DFT results

Pb2Sc2O5 (P4/mmm)
functional: SevenNet-0 (machine-learned potential)
elastic constant C11: 108.5 GPa
elastic constant C12: 196.8 GPa
elastic constant C13: 73.59 GPa
elastic constant C33: 136.3 GPa
elastic constant C44: 30.86 GPa

scandium indium selenide ScInSe2 (P-3m1), on the lattice of ScInTe2
functional: r2SCAN meta-GGA
isotropic shear modulus μ (Hill approximation): 11.36 GPa
E_VRH: 28.20 GPa
elastic constant C11: 45.68 GPa
elastic constant C12: 8.00 GPa
elastic constant C13: 3.17 GPa

lead cadmium tin telluride PbCdSn4Te6 (P2/m), at 6 GPa
functional: r2SCAN meta-GGA
volume per atom: 29 Å^3/atom

C3H5N9 (P-1), at 3 GPa
functional: r²SCAN+D3(BJ)
remark: doubtful
directionally averaged hole effective mass (harmonic mean): 4.421 m_0

InBi4Se7 (P-3m1)
functional: DFT-LDA
density of states within about 0.4 eV of the Fermi energy: 0.244 states/eV per atom

Sr2Zn4Ga3Sn (P-4m2), +1.2% biaxial strain in the (110) plane
functional: r2SCAN meta-GGA
volume per atom: 21 Å^3/atom

intermetallic CoPd (R-3m), at 9 GPa
functional: SCAN
net magnetic moment μ: 1.1 Bohr magnetons per atom
expt.: CoPd (phase not stated) at ambient pressure: saturation moment per atom 1.16 μB

ruthenium gallium oxide RuGaO4 (P2_1/c)
functional: DFT (PBEsol)
net magnetic moment μ: 0.1 Bohr magnetons per atom

bismuth niobate (C2/c)
functional: DFT (PBEsol)
enthalpy of formation: -2.2 eV/atom

calcium lead tin oxide CaPbSn2O6 (P4/mmm)
functional: SevenNet-l3i5 (machine-learned potential)
compression modulus: 145 GPa

lead zinc telluride Pb3Zn4Te7 (Cm)
functional: HSE06 hybrid DFT
ρ: 5.911 g/cm³
average distance from each atom to its closest neighbor: 2.742 angstrom
lattice parameter a: 14.85 angstrom
unit-cell parameter b: 4.448 angstrom
lattice constant c: 15.11 angstrom
interaxial angle β in the conventional cell: 90.67 °

gallium scandium nitride GaSc2N3 (Imm2)
functional: DFT (PBEsol)
directionally averaged hole effective mass (harmonic mean): 2.561 m_0
median photon energy hν for optical transitions: 5.619 eV

In3Al2P5 (C2/m), +1.2% biaxial strain in the (001) plane
functional: r2SCAN meta-GGA
largest Al–ligand distance in the first coordination shell: 2.623 angstrom
strain perpendicular to the (001) plane: -0.845 %

Ti8SiC3 (R-3m)
functional: DFT-LDA
computed Eg: 0.0 eV

RhCaO6Br (P312)
functional: HSE06 hybrid DFT
ΘD (elastic): 509.4 K

lead magnesium sulfide Pb3MgS4 (Pmn2_1)
functional: HSE06 hybrid DFT
ρ: 6.364 g/cm³
average distance from each atom to its closest neighbor: 2.657 angstrom
lattice parameter a: 11.46 angstrom
unit-cell parameter b: 5.945 angstrom
lattice constant c: 5.929 angstrom
average nearest-neighbor distance at the 6-coordinate Mg site: 2.856 angstrom